First-principles data

With r2SCAN meta-GGA, we obtain for an O atom (bonded to 1 In and 3 Zn; 2.65 Å from the defect) at an O vacancy holding two H (charge +2; as one H on metal and a hydroxyl; the missing O was bonded to 3 In and 1 Zn; nearest metals In at 2.2 Å, In at 2.4 Å, Zn at 2.5 Å, In at 3.1 Å and In at 3.2 Å) in amorphous oxide with a metal composition of In:Ga:Zn = 1:3:6 (remark: such values missed their lab check; a learned potential made the glass) a ¹⁷O quadrupolar coupling constant C_Q of -2.40 MHz and an asymmetry parameter of the nuclear quadrupole interaction of 0.83.